Relaxed structures from a DFT study of an O vacancy near the interface of ZrO2/SiO2 on Si(001)

They can include metastable forms and reference structures, such as a clean host or a free molecule. Learned potentials proposed many of the starting structures, and made any amorphous part.

A periodic cell (H4O129Si122Zr33, charge +1, net moment 1 μB), relaxed in r2SCAN:
288
Lattice="10.8885 0 0 0 10.8885 0 1.0815 -0.3679 38.1182" pbc="T T T"
O 2.914 2.697 0.159
O 8.411 8.129 0.248
Si 4.088 3.828 0.305
Si 9.559 9.284 0.341
Si 2.056 7.017 0.387
Si 4.158 9.348 0.43
Si 1.663 1.693 0.468
Si 7.572 1.796 0.613
Si 7.322 6.969 0.606
Si 9.258 3.56 0.661
Si 2.902 0.017 1.65
Si 0.322 8.127 1.593
Si 5.735 2.774 1.688
Si 3.086 5.44 1.737
Si 8.542 0.02 1.763
Si 5.693 8.179 1.774
Si 0.174 2.736 1.9
Si 8.41 5.367 1.881
Si 4.338 1.36 3.01
Si 1.604 9.512 3.046
Si 1.626 4.142 3.107
Si 9.872 6.785 3.065
Si 7.091 9.561 3.083
Si 9.844 1.283 3.245
Si 6.988 4.089 3.204
Si 4.399 6.783 3.154
Si 5.691 0.014 4.425
Si 2.99 2.72 4.41
Si 2.979 8.168 4.428
Si 8.462 8.155 4.41
Si 8.407 2.692 4.488
Si 0.291 5.471 4.494
Si 0.316 10.817 4.533
Si 5.7 5.454 4.57
Si 7.038 1.349 5.827
Si 1.662 1.359 5.825
Si 4.306 4.066 5.839
Si 9.79 4.081 5.819
Si 1.635 6.832 5.832
Si 7.111 6.825 5.842
Si 4.344 9.53 5.804
Si 9.79 9.486 5.838
Si 3.003 0.004 7.197
Si 8.416 -0.016 7.157
Si 0.267 2.713 7.172
Si 5.688 2.717 7.178
Si 8.444 5.439 7.202
Si 2.969 5.455 7.18
Si 0.259 8.145 7.204
Si 5.716 8.178 7.179
Si 9.767 1.351 8.519
Si 1.611 4.103 8.533
Si 7.047 4.073 8.537
Si 4.346 6.798 8.536
Si 1.617 9.519 8.539
Si 7.077 9.537 8.546
Si 4.362 1.369 8.562
Si 9.791 6.798 8.577
Si 5.739 0.015 9.907
Si 11.103 -0.033 9.873
Si 8.391 2.697 9.891
Si 3 2.772 9.878
Si 5.696 5.434 9.905
Si 11.142 5.431 9.923
Si 2.995 8.169 9.896
Si 8.414 8.167 9.92
Si 1.604 1.372 11.117
Si 9.722 4.077 11.235
Si 4.393 9.53 11.235
Si 7.067 1.351 11.327
Si 4.359 4.094 11.315
Si 1.624 6.811 11.257
Si 7.032 6.809 11.265
Si 9.747 9.528 11.311
Si 3.008 0.078 12.445
Si 11.094 2.647 12.471
Si 3.001 5.503 12.643
Si 8.379 5.455 12.618
Si 11.147 8.162 12.622
Si 8.365 -0.047 12.738
Si 5.716 2.718 12.702
Si 5.714 8.176 12.666
Si 1.558 4.034 13.749
Si 1.703 9.601 13.785
Si 4.315 1.305 13.981
Si 9.815 1.323 13.97
Si 9.766 6.81 13.981
Si 7.046 4.119 14.07
Si 4.282 6.916 14.08
Si 7.026 9.478 14.193
Si 2.648 2.508 15.102
Si 10.972 5.177 15.119
Si 0.586 0.179 15.197
Si 8.76 2.971 15.231
Si 5.874 5.765 15.344
Si 3.304 8.762 15.264
Si 5.121 10.39 15.292
Si 8.257 7.845 15.493
O 1.599 1.378 15.661
O 9.882 4.076 15.738
O 7.084 6.757 15.818
H 0.878 5.801 16.201
O 3.064 3.339 16.441
O 8.191 2.204 16.562
O 11.211 10.233 16.593
H 5.402 -0.072 16.694
O 5.109 5.418 16.748
O 2.502 8.628 16.729
O 8.917 8.124 16.985
Si 1.292 9.345 17.561
O 6.481 3.583 17.942
Si 7.861 2.744 18.046
Si 2.587 3.393 17.981
O 10.021 5.928 18.01
O 1.065 3.99 18.117
Si 5.299 4.666 18.15
Si 9.784 7.519 18.22
O 11.228 8.246 18.275
O 2.663 1.908 18.595
O 9.22 3.492 18.565
O 3.819 4.217 18.674
Si 10.499 4.517 18.663
O 1.97 10.254 18.721
O 7.447 1.537 19.015
O 5.902 5.603 19.334
Si 2.048 0.762 19.528
O 8.991 7.748 19.654
O 11.433 1.27 19.91
O 6.622 10.121 20.011
O 10.72 4.787 20.243
Si 7.515 0.577 20.289
O 9.101 0.258 20.497
Si 6.322 5.214 20.845
O 2.916 0.586 20.884
Si 10.376 1.038 21.083
O 7.778 4.59 21.139
Si 9.157 8.017 21.245
Zr 5.922 8.834 21.316
O 5.248 4.159 21.489
O 6.281 6.674 21.572
O 10.32 8.994 21.616
O 7.05 1.239 21.685
O 3.22 5.765 21.746
Zr 9.691 4.49 21.831
O 9.998 2.422 21.914
O 4.08 8.251 21.991
O 7.797 8.594 22.044
O 9.298 6.624 22.125
O 2.801 3.161 22.201
O 1.484 7.673 22.235
Si 3.858 4.367 22.252
O 11.058 0.312 22.373
Si 2.959 7.183 22.46
O 5.312 10.319 22.612
Zr 3.103 1.039 22.793
O 11.249 4.834 23.2
Zr 11.521 9.24 23.173
Zr 7.524 6.636 23.361
O 2.528 9.971 23.36
Zr 6.542 0.883 23.572
O 4.846 1.978 23.644
O 1.573 1.831 23.831
O 3.822 4.579 23.918
O 6.412 5.018 23.936
Zr 10.389 1.567 23.997
O 8.807 4.89 23.997
O 8.369 2.03 24.07
O 3.276 7.194 24.132
O 5.832 7.623 24.136
Zr 1.804 3.85 24.218
Zr 4.389 9.209 24.189
Zr 10.367 6.043 24.797
O 8.66 7.481 24.837
O 11.399 7.856 24.763
O 10.571 10.631 24.803
O 6.192 10.171 24.939
Zr 7.485 3.645 25.133
Zr 4.973 5.952 25.089
O 3.679 0.339 25.163
O 10.927 3.106 25.325
O 6.54 1.703 25.621
O 1.313 5.49 25.558
Zr 4.482 2.238 25.783
O 2.659 3.055 25.992
O 5.545 4.036 26.083
Zr 2.07 7.335 26.112
O 3.663 8.774 26.115
O 6.638 6.299 26.452
O 3.689 6.055 26.642
O 8.532 9.806 26.592
O 9.694 6.018 26.688
Zr 6.746 -0.172 26.822
Zr 8.233 7.627 26.832
Zr 10.459 10.433 26.863
O 1.409 0.807 26.965
O 1.233 9.152 26.982
Zr 2.986 10.493 26.99
O 9.864 1.482 27.143
O 7.95 3.774 27.056
Zr 0.883 2.758 27.222
O 4.658 0.935 27.457
O 6.415 8.872 27.661
Zr 6.442 4.93 28.021
O 9.92 8.002 28.078
O 1.751 6.855 28.186
O 7.214 1.155 28.317
O 10.345 3.959 28.325
O 2.2 3.773 28.446
Zr 8.85 2.511 28.537
O 4.834 3.718 28.637
Zr 3.291 5.495 28.624
O 7.959 6.234 28.7
Zr 9.893 5.914 28.847
O 5.149 6.431 28.987
O 2.76 9.671 28.973
O 10.576 10.365 29.002
Zr 11.668 8.551 29.097
Zr 5.536 1.897 29.346
O 11.707 1.89 29.511
Zr 5.735 8.36 29.489
O 7.239 3.459 29.566
O 5.349 10.518 29.822
O 3.645 1.524 30.047
O 10.841 7.081 30.315
Zr 2.264 2.997 30.354
O 9.193 1.855 30.465
O 2.706 5.215 30.503
O 7.354 8.371 30.587
Zr 10.818 0.486 30.73
Zr 3.517 10.373 30.652
O 9.471 4.612 30.917
O 4.374 8.464 31.017
O 0.95 9.404 31.022
O 5.792 2.538 31.433
Zr 7.862 3.172 31.567
O 1.828 0.921 31.816
O 0.965 3.699 31.834
O 3.486 3.539 32.191
Si 10.483 4.491 32.15
Si 7.403 8.414 32.172
O 9.662 -0.241 32.301
O 7.194 4.946 32.324
Zr 11.135 7.963 32.318
O 2.17 7.372 32.542
Zr 2.323 5.292 32.588
Si 4.748 2.686 32.691
O 8.594 7.369 32.675
O 7.798 1.615 32.796
O 11.065 5.869 32.769
O 3.139 9.864 32.808
O 7.233 9.862 32.788
O 6.24 7.405 32.91
O 4.159 1.199 33.023
Zr 4.052 7.984 33.089
Si 8.338 0.153 33.152
Si 2.685 0.496 33.156
Si 7.433 6.218 33.211
O 9.762 3.602 33.331
O 5.396 3.352 34.026
O 10.998 8.849 34.085
O 1.944 0.689 34.544
O 2.515 5.191 34.548
O 7.626 5.873 34.742
O 8.384 0.1 34.776
Si 10.087 3.413 34.976
O 3.75 7.427 34.951
O 11.584 2.8 35.27
O 3.529 2.47 35.532
O 8.831 2.564 35.497
Si 5.146 2.791 35.555
O 9.943 4.894 35.601
Si 2.621 6.421 35.598
O 9.486 7.459 35.623
Si 10.901 8.255 35.591
O 6.266 1.585 35.654
Si 2.015 1.869 35.673
O 1.221 7.207 35.739
Si 7.874 1.274 35.779
Si 8.807 6.03 35.854
O 5.473 3.782 36.808
O 10.959 9.275 36.865
O 1.925 1.195 37.137
O 2.892 5.852 37.088
O 8.194 0.801 37.274
O 8.051 5.911 37.266
H 5.886 9.559 37.338
H 10.842 3.597 37.451
O 4.157 7.847 38.045

A periodic cell (H4O129Si122Zr33, charge +2), relaxed in r2SCAN:
288
Lattice="10.8885 0 0 0 10.8885 0 1.0815 -0.3679 38.1182" pbc="T T T"
O 2.865 2.738 0.21
Si 4.048 3.858 0.275
O 8.361 8.142 0.272
Si 9.52 9.276 0.276
Si 1.601 1.732 0.415
Si 2.044 7.027 0.351
Si 4.134 9.391 0.407
Si 7.542 1.802 0.546
Si 7.247 6.982 0.488
Si 9.22 3.586 0.597
Si 2.856 0.052 1.627
Si 0.288 8.131 1.572
Si 8.514 0.032 1.732
Si 5.704 2.782 1.666
Si 3.056 5.46 1.749
Si 8.345 5.383 1.812
Si 5.664 8.201 1.752
Si 0.119 2.767 1.879
Si 4.298 1.38 2.978
Si 9.816 6.79 3.007
Si 1.563 9.53 3.009
Si 7.065 9.577 3.047
Si 1.586 4.156 3.079
Si 4.371 6.812 3.133
Si 9.803 1.302 3.214
Si 6.953 4.108 3.164
Si 5.658 0.031 4.404
Si 2.956 2.735 4.404
Si 2.942 8.194 4.418
Si 8.431 8.167 4.392
Si 8.37 2.714 4.474
Si 0.238 5.484 4.471
Si 0.28 10.833 4.514
Si 5.668 5.468 4.554
Si 1.626 1.37 5.805
Si 7.003 1.364 5.803
Si 4.276 4.083 5.819
Si 9.756 4.093 5.801
Si 1.594 6.844 5.801
Si 7.079 6.836 5.818
Si 4.314 9.549 5.781
Si 9.759 9.497 5.813
Si 8.384 -0.005 7.149
Si 2.973 0.018 7.194
Si 0.236 2.725 7.169
Si 5.657 2.731 7.175
Si 2.933 5.469 7.171
Si 8.411 5.451 7.199
Si 0.227 8.158 7.197
Si 5.685 8.191 7.171
Si 9.734 1.36 8.506
Si 1.581 4.113 8.522
Si 7.018 4.084 8.528
Si 4.316 6.81 8.52
Si 1.59 9.529 8.526
Si 7.047 9.544 8.534
Si 4.331 1.381 8.552
Si 9.761 6.81 8.565
Si 5.71 0.024 9.911
Si 11.073 -0.023 9.874
Si 8.364 2.705 9.9
Si 2.97 2.782 9.885
Si 5.666 5.445 9.909
Si 11.114 5.442 9.926
Si 2.968 8.179 9.899
Si 8.384 8.174 9.925
Si 1.577 1.376 11.115
Si 9.699 4.086 11.234
Si 4.371 9.532 11.233
Si 7.039 1.357 11.328
Si 4.333 4.102 11.315
Si 1.6 6.82 11.252
Si 7.005 6.814 11.266
Si 9.72 9.536 11.306
Si 2.981 0.083 12.462
Si 11.074 2.653 12.493
Si 8.352 5.454 12.641
Si 11.121 8.166 12.63
Si 8.339 -0.043 12.748
Si 5.691 2.727 12.716
Si 2.975 5.513 12.655
Si 5.694 8.182 12.687
Si 1.538 4.047 13.758
Si 1.681 9.597 13.787
Si 4.292 1.309 13.987
Si 9.793 1.319 13.971
Si 9.747 6.812 13.984
Si 7.022 4.115 14.087
Si 4.258 6.923 14.088
Si 7.01 9.482 14.206
Si 2.629 2.523 15.133
Si 10.956 5.184 15.147
Si 0.565 0.172 15.225
Si 8.738 2.954 15.271
Si 3.283 8.772 15.29
Si 5.109 10.406 15.31
Si 5.847 5.765 15.383
Si 8.254 7.845 15.526
O 1.571 1.385 15.636
O 9.861 4.074 15.71
O 7.069 6.762 15.79
H 0.866 5.813 16.218
O 3.048 3.34 16.458
O 8.187 2.175 16.583
O 11.206 10.224 16.601
H 5.399 -0.048 16.705
O 2.485 8.632 16.731
O 5.086 5.437 16.772
O 8.919 8.111 16.993
Si 1.285 9.348 17.603
O 6.482 3.592 17.873
Si 2.578 3.388 18.02
O 10.022 5.918 18
Si 7.849 2.741 18.079
O 1.058 3.993 18.106
Si 5.307 4.663 18.181
Si 9.779 7.503 18.256
O 11.224 8.234 18.272
O 9.223 3.491 18.538
O 2.654 1.896 18.6
O 3.824 4.209 18.681
Si 10.497 4.516 18.699
O 1.978 10.264 18.724
O 7.401 1.56 19.049
O 5.939 5.587 19.338
Si 2.062 0.759 19.579
O 8.982 7.746 19.659
O 11.447 1.255 19.943
O 6.621 10.12 20.026
Si 7.51 0.574 20.322
O 10.732 4.79 20.256
O 9.108 0.276 20.456
O 2.948 0.574 20.905
Si 6.375 5.221 20.865
Si 10.368 1.034 21.108
O 7.825 4.569 21.106
Si 9.187 8.026 21.259
Zr 5.95 8.847 21.381
O 5.289 4.17 21.488
O 6.355 6.691 21.559
O 10.389 8.974 21.562
O 7.076 1.221 21.724
O 3.253 5.761 21.733
O 10.011 2.429 21.917
Zr 9.716 4.485 21.884
O 4.101 8.245 21.94
O 9.318 6.626 22.119
O 7.853 8.628 22.072
O 2.864 3.143 22.204
O 1.514 7.66 22.239
Si 3.897 4.37 22.257
O 11.003 0.286 22.401
Si 2.993 7.18 22.453
O 5.302 10.344 22.651
Zr 3.17 1.032 22.837
O 11.298 4.827 23.206
Zr 0.658 9.223 23.183
Zr 7.576 6.667 23.398
O 2.544 9.962 23.363
Zr 6.574 0.873 23.632
O 4.892 1.989 23.695
O 1.6 1.811 23.81
O 3.853 4.598 23.911
O 6.46 5.04 23.91
Zr 10.417 1.543 24.04
O 8.853 4.888 23.992
O 8.401 2.019 24.083
O 3.324 7.206 24.122
O 5.867 7.651 24.103
Zr 1.85 3.832 24.227
Zr 4.403 9.217 24.227
Zr 10.416 6.026 24.83
O 11.449 7.837 24.769
O 10.618 10.615 24.836
O 8.721 7.476 24.863
O 6.227 10.155 24.97
Zr 7.514 3.64 25.133
Zr 5.016 5.955 25.073
O 3.707 0.325 25.169
O 10.972 3.104 25.33
O 1.372 5.473 25.568
O 6.584 1.686 25.658
Zr 4.533 2.224 25.852
O 2.7 3.033 25.99
O 5.586 4.034 26.034
Zr 2.119 7.317 26.129
O 3.705 8.758 26.139
O 6.689 6.285 26.422
O 3.748 6.026 26.634
O 8.582 9.779 26.625
O 9.763 6.005 26.71
Zr 6.78 -0.225 26.869
Zr 8.28 7.602 26.877
Zr 10.497 10.433 26.911
O 1.455 0.801 26.987
O 7.989 3.759 27.044
O 1.263 9.134 27.003
Zr 3.012 10.471 27.021
O 9.91 1.484 27.151
Zr 0.91 2.752 27.234
O 4.708 0.869 27.473
O 6.477 8.818 27.691
Zr 6.477 4.91 27.998
O 9.96 7.958 28.147
O 1.857 6.86 28.194
O 7.264 1.125 28.333
O 10.379 3.944 28.352
O 4.882 3.629 28.542
O 2.232 3.762 28.452
Zr 8.88 2.494 28.567
Zr 3.336 5.473 28.625
O 7.991 6.203 28.673
Zr 9.93 5.891 28.893
O 5.193 6.371 28.991
O 2.783 9.664 29.001
O 10.592 10.348 29.033
Zr 11.71 8.531 29.129
Zr 5.588 1.866 29.349
O 0.858 1.875 29.513
Zr 5.801 8.3 29.543
O 7.258 3.468 29.561
O 5.4 10.471 29.825
O 3.696 1.485 30.034
Zr 2.316 2.944 30.346
O 11.036 6.974 30.3
O 9.221 1.881 30.473
O 2.87 5.099 30.537
O 7.408 8.206 30.574
Zr 3.585 10.333 30.668
Zr 10.851 0.508 30.764
O 9.461 4.695 30.933
O 4.421 8.439 31.061
O 0.951 9.384 31.057
O 5.78 2.52 31.42
Zr 7.827 3.305 31.589
O 1.928 0.881 31.802
O 0.963 3.696 31.791
Si 10.5 4.521 32.138
Si 7.687 8.448 32.146
O 3.444 3.395 32.276
O 6.993 4.976 32.291
Zr 11.152 7.924 32.323
O 9.854 0.108 32.487
O 2.464 7.188 32.491
O 9.164 7.934 32.458
O 7.419 10.007 32.482
Zr 2.38 5.175 32.593
Si 4.779 2.616 32.7
O 7.772 1.755 32.85
O 11.177 5.834 32.806
O 3.209 9.835 32.883
O 6.469 7.652 32.971
Si 8.372 0.286 33.102
O 4.237 1.135 33.108
Zr 4.158 7.985 33.14
Si 2.734 0.473 33.17
O 9.743 3.622 33.292
Si 6.267 5.958 33.378
O 5.408 3.323 34.037
O 11.279 8.759 34.141
O 1.93 0.754 34.517
O 2.533 5.19 34.576
O 8.246 0.086 34.734
O 7.339 5.883 34.661
Si 9.999 3.449 34.927
O 3.567 7.576 35.018
O 11.52 2.873 35.276
O 8.806 2.532 35.495
O 9.73 4.917 35.539
O 9.379 7.481 35.499
Si 1.957 1.938 35.624
O 3.485 2.526 35.57
Si 5.104 2.803 35.552
Si 2.552 6.435 35.598
Si 10.867 8.151 35.559
Si 7.815 1.265 35.738
O 6.204 1.598 35.742
Si 8.581 6.079 35.653
O 1.069 7.013 35.924
O 5.43 3.816 36.81
O 10.906 9.226 36.826
O 1.863 1.258 37.111
O 2.944 5.849 37.084
O 8.159 0.777 37.248
O 7.926 6.014 37.16
H 5.858 9.595 37.316
H 10.831 3.662 37.413
O 4.128 7.884 38.088

A periodic cell (H4O129Si122Zr33), relaxed in r2SCAN:
288
Lattice="10.8885 0 0 0 10.8885 0 1.0815 -0.3679 38.1182" pbc="T T T"
O 2.91 2.703 0.18
Si 4.08 3.838 0.298
O 8.398 8.138 0.279
Si 9.545 9.296 0.337
Si 2.036 7.019 0.387
Si 4.149 9.348 0.431
Si 1.657 1.694 0.451
Si 7.571 1.813 0.612
Si 7.315 6.966 0.605
Si 9.259 3.571 0.666
Si 2.895 0.023 1.647
Si 0.31 8.139 1.593
Si 5.728 2.785 1.687
Si 3.075 5.445 1.738
Si 8.531 0.029 1.764
Si 5.684 8.177 1.774
Si 0.171 2.734 1.896
Si 8.405 5.372 1.889
Si 4.332 1.365 3.006
Si 1.596 9.518 3.045
Si 1.62 4.141 3.105
Si 9.865 6.794 3.067
Si 7.082 9.565 3.082
Si 9.836 1.288 3.245
Si 6.98 4.094 3.208
Si 4.388 6.785 3.155
Si 5.681 0.017 4.424
Si 2.983 2.722 4.41
Si 2.97 8.172 4.428
Si 8.453 8.16 4.412
Si 8.4 2.696 4.49
Si 0.284 5.472 4.492
Si 0.308 10.821 4.535
Si 5.69 5.458 4.572
Si 1.654 1.362 5.826
Si 7.03 1.351 5.827
Si 4.299 4.068 5.84
Si 9.782 4.084 5.82
Si 1.627 6.833 5.832
Si 7.102 6.829 5.843
Si 4.335 9.533 5.804
Si 9.782 9.489 5.84
Si 2.994 0.006 7.199
Si 8.408 -0.015 7.159
Si 0.259 2.716 7.174
Si 5.68 2.718 7.179
Si 8.434 5.441 7.203
Si 2.961 5.457 7.182
Si 0.25 8.145 7.204
Si 5.707 8.181 7.181
Si 9.758 1.352 8.521
Si 1.602 4.105 8.535
Si 7.038 4.074 8.538
Si 4.338 6.799 8.538
Si 1.609 9.519 8.54
Si 7.069 9.538 8.548
Si 4.353 1.37 8.564
Si 9.783 6.799 8.579
Si 5.729 0.016 9.909
Si 11.093 -0.033 9.875
Si 8.382 2.697 9.894
Si 2.991 2.772 9.881
Si 5.687 5.434 9.907
Si 11.132 5.431 9.926
Si 2.985 8.169 9.898
Si 8.404 8.166 9.922
Si 1.594 1.372 11.12
Si 9.713 4.076 11.239
Si 4.384 9.53 11.237
Si 7.057 1.351 11.33
Si 4.35 4.094 11.318
Si 1.615 6.81 11.259
Si 7.023 6.807 11.269
Si 9.738 9.527 11.313
Si 2.998 0.077 12.448
Si 11.085 2.646 12.476
Si 2.991 5.502 12.647
Si 8.368 5.451 12.623
Si 11.137 8.16 12.624
Si 8.355 -0.048 12.74
Si 5.706 2.717 12.706
Si 5.705 8.174 12.67
Si 1.55 4.033 13.754
Si 1.693 9.599 13.787
Si 4.304 1.304 13.985
Si 9.804 1.32 13.973
Si 9.756 6.807 13.983
Si 7.035 4.115 14.078
Si 4.273 6.915 14.084
Si 7.018 9.476 14.196
Si 2.638 2.506 15.11
Si 10.962 5.174 15.124
Si 0.574 0.173 15.201
Si 8.747 2.962 15.239
Si 3.293 8.762 15.269
Si 5.112 10.388 15.294
Si 5.861 5.763 15.352
Si 8.25 7.842 15.497
O 1.587 1.375 15.657
O 9.87 4.072 15.731
O 7.074 6.756 15.814
H 0.868 5.799 16.203
O 3.051 3.332 16.448
O 8.184 2.191 16.567
O 11.201 10.229 16.594
H 5.394 -0.072 16.695
O 2.492 8.63 16.73
O 5.094 5.421 16.752
O 8.913 8.118 16.982
Si 1.283 9.346 17.571
O 6.471 3.582 17.915
Si 2.575 3.386 17.994
O 10.015 5.923 18.007
Si 7.848 2.739 18.053
O 1.054 3.987 18.115
Si 5.293 4.663 18.156
Si 9.774 7.513 18.227
O 11.22 8.241 18.271
O 2.651 1.902 18.604
O 9.211 3.491 18.553
O 3.812 4.213 18.673
Si 10.489 4.514 18.676
O 1.962 10.257 18.721
O 7.421 1.542 19.023
O 5.905 5.594 19.332
Si 2.042 0.758 19.551
O 8.975 7.748 19.647
O 11.427 1.262 19.922
O 6.609 10.118 20.01
O 10.712 4.784 20.247
Si 7.502 0.572 20.297
O 9.093 0.263 20.476
Si 6.329 5.214 20.849
O 2.915 0.576 20.895
Si 10.361 1.035 21.093
O 7.781 4.574 21.12
Si 9.152 8.017 21.243
Zr 5.919 8.839 21.339
O 5.248 4.163 21.486
O 6.299 6.679 21.562
O 10.333 8.981 21.585
O 7.048 1.226 21.696
O 3.217 5.76 21.737
O 9.989 2.423 21.913
Zr 9.686 4.484 21.852
O 4.074 8.244 21.955
O 7.805 8.607 22.049
O 9.284 6.62 22.111
O 2.813 3.15 22.201
O 1.482 7.665 22.225
Si 3.858 4.366 22.255
O 11.022 0.298 22.38
Si 2.957 7.18 22.45
O 5.295 10.325 22.621
Zr 3.118 1.032 22.817
O 11.251 4.83 23.197
Zr 11.512 9.229 23.171
Zr 7.528 6.646 23.375
O 2.517 9.959 23.352
Zr 6.545 0.875 23.595
O 4.859 1.984 23.653
O 1.567 1.817 23.815
O 3.818 4.587 23.914
O 6.412 5.024 23.923
Zr 10.385 1.554 24.023
O 8.807 4.886 23.987
O 8.366 2.026 24.066
O 3.281 7.2 24.119
O 5.83 7.632 24.119
Zr 1.802 3.838 24.222
Zr 4.377 9.212 24.202
Zr 10.367 6.027 24.816
O 8.669 7.476 24.839
O 11.398 7.839 24.752
O 10.562 10.609 24.795
O 6.188 10.163 24.947
O 3.68 0.33 25.139
Zr 7.474 3.641 25.129
Zr 4.973 5.952 25.088
O 10.936 3.104 25.322
O 6.545 1.694 25.629
O 1.321 5.481 25.555
Zr 4.487 2.225 25.801
O 2.665 3.039 25.978
O 5.54 4.029 26.066
Zr 2.07 7.327 26.114
O 3.664 8.769 26.117
O 6.644 6.284 26.435
O 3.691 6.051 26.633
O 8.519 9.802 26.583
O 9.698 6.006 26.695
Zr 6.728 -0.196 26.847
Zr 8.23 7.624 26.845
O 1.403 0.793 26.914
Zr 10.446 10.423 26.867
O 7.953 3.774 27.04
O 1.225 9.142 26.966
Zr 2.97 10.482 26.997
O 9.859 1.477 27.11
Zr 0.9 2.744 27.247
O 4.655 0.908 27.449
O 6.429 8.839 27.665
Zr 6.442 4.922 28.023
O 9.91 8.004 28.067
O 1.761 6.863 28.177
O 7.218 1.147 28.312
O 10.35 3.951 28.323
O 2.227 3.771 28.422
Zr 8.854 2.5 28.518
O 4.848 3.695 28.626
Zr 3.287 5.501 28.634
O 7.954 6.24 28.697
Zr 9.891 5.904 28.866
O 5.16 6.407 28.979
O 2.74 9.683 28.963
O 10.565 10.375 28.981
Zr 11.657 8.56 29.095
O 0.866 1.864 29.432
Zr 5.544 1.887 29.363
Zr 5.769 8.335 29.521
O 7.26 3.47 29.553
O 5.376 10.492 29.802
O 3.675 1.513 30.054
O 10.847 7.082 30.292
O 9.217 1.87 30.44
Zr 2.273 3.004 30.362
O 2.644 5.2 30.479
O 7.396 8.367 30.609
Zr 10.863 0.51 30.717
Zr 3.539 10.344 30.654
O 9.491 4.634 30.914
O 4.386 8.439 30.988
O 0.919 9.419 30.997
O 5.825 2.535 31.431
Zr 7.899 3.19 31.552
O 1.861 0.928 31.784
O 0.92 3.562 31.77
Si 10.547 4.476 32.122
O 3.523 3.558 32.16
Si 7.462 8.415 32.195
O 9.741 -0.14 32.326
O 7.21 4.946 32.318
Zr 11.168 7.945 32.32
Zr 2.471 5.39 32.609
O 2.159 7.469 32.57
Si 4.768 2.697 32.678
O 11.139 5.855 32.712
O 8.64 7.349 32.687
O 7.827 1.649 32.806
O 3.15 9.87 32.755
O 7.338 9.873 32.791
O 6.298 7.417 32.931
O 4.175 1.22 33.036
Si 2.712 0.486 33.129
Zr 4.112 7.895 33.111
Si 8.399 0.196 33.158
Si 7.466 6.21 33.209
O 9.782 3.647 33.336
O 5.404 3.367 34.023
O 10.957 8.855 34.091
O 1.963 0.696 34.52
O 2.437 5.178 34.588
O 7.653 5.848 34.741
O 8.423 0.14 34.786
Si 10.11 3.441 34.964
O 3.746 7.418 35.005
O 11.586 2.793 35.284
O 3.541 2.473 35.547
O 8.843 2.61 35.509
Si 5.152 2.803 35.542
Si 2.025 1.868 35.649
O 9.979 4.912 35.626
Si 2.596 6.422 35.602
Si 10.886 8.271 35.59
O 6.284 1.611 35.663
O 9.471 7.473 35.662
Si 7.895 1.313 35.773
O 1.21 7.24 35.784
Si 8.822 6.028 35.858
O 5.467 3.791 36.811
O 10.929 9.299 36.873
O 1.934 1.192 37.123
O 2.858 5.849 37.108
O 8.203 0.83 37.274
O 8.057 5.9 37.272
H 5.879 9.558 37.342
H 10.847 3.616 37.463
O 4.145 7.848 38.068
